Computed values

compound & symmetry & system & method & calculated E$_{gap}$ [eV] & experiment \\
\hline
(010)-oriented InGaAlSb$_3$ surface & Cm, no. 8 & 6.6-Å-thick slab & r2SCAN & 0.2 & - \\
boron nitride & Fmm2, no. 42 & atomically thin sheet, 2-layer-thick film & non-SCC DFTB+LJ (tight binding) & 3.8 & BN (hexagonal, P63/mmc): band gap = 5.9 eV (monolayer, 298 K, approximate value) \\